* GeSi8C [R3m]: GFN1-xTB (tight binding) density of states within about 0.4 eV of the Fermi level 0.083 states/eV per atom
* FeAl5 [I4/mcm], In atom occupying an Al lattice site (2-fold site), 1 out of 40: vdW-DF2 density of states within about 0.4 eV of the Fermi level 0.601 states/eV per atom
* Cu3Al [Pmmn]: DFT-HSE06 density of states within about 0.4 eV of the Fermi level 0.246 states/eV per atom
* Ta8Ag [I4/mmm], Cd atom occupying an Ag lattice site, 1 out of 5: DFT-r2SCAN density of states within about 0.4 eV of the Fermi level 0.869 states/eV per atom
* Ti3Pd5 [P4/mmm], In substituting for Ti (next to 9 Pd and 5 Ti), 8.33% In: DFT-HSE06 density of states within about 0.4 eV of the Fermi level 0.435 states/eV per atom
* TiNi6Ge [P4/mmm]: DFT-HSE06 density of states within about 0.4 eV of the Fermi level 0.263 states/eV per atom
* Y2ZnAl [Fm-3m], neutral Al vacancy, 32-atom cell: DFT-r2SCAN density of states within about 0.4 eV of the Fermi level 0.695 states/eV per atom
* Co3Ni2Cu3 [R3m], Fe atom occupying a Co lattice site (next to 9 Co and 3 Ni), 8.33% Fe-doped: DFT-PBEsol density of states within about 0.4 eV of the Fermi level 0.995 states/eV per atom, spin polarisation near the Fermi level -41.77 %, net spin moment of the cell 21.7 μB, largest spin moment on one atom 2.516 μB
* CaRh3Ga2 [P6/mmm]: DFT-PBEsol density of states within about 0.4 eV of the Fermi level 0.604 states/eV per atom
* La4SbN2 [P21/m]: DFT-PBEsol density of states within about 0.4 eV of the Fermi level 0.609 states/eV per atom
* TaIr3Al2 [P4/mmm], neutral missing Ir atom (13-fold site), 24-atom supercell: DFT-r2SCAN density of states within about 0.4 eV of the Fermi level 0.324 states/eV per atom
* Hf6ZrC3N4 [C2/m], neutral native C interstitial, 42-atom supercell: DFT-r2SCAN density of states within about 0.4 eV of the Fermi level 0.237 states/eV per atom
* Zr5Sn3N [P63/mcm], neutral Zr vacancy (8-fold site), 36-atom cell: DFT-r2SCAN density of states within about 0.4 eV of the Fermi level 0.545 states/eV per atom
* Mo2Se3Te [Pm], neutral Mo vacancy (next to 2 Mo, 5 Se and 1 Te), 24-atom cell: HSE06+D3(BJ) (remark: doubtful: the average over energy may be far from the value at the Fermi level itself, and can even change the other way) density of states within about 0.4 eV of the Fermi level 0.099 states/eV per atom
* Mo3ReS4Se4 [Pmm2], neutral H interstitial, 24-atom supercell: rVV10 density of states within about 0.4 eV of the Fermi level 0.455 states/eV per atom
* Ca4PdAu2Ag [R-3m]: v2-sregTM density of states within about 0.4 eV of the Fermi level 0.545 states/eV per atom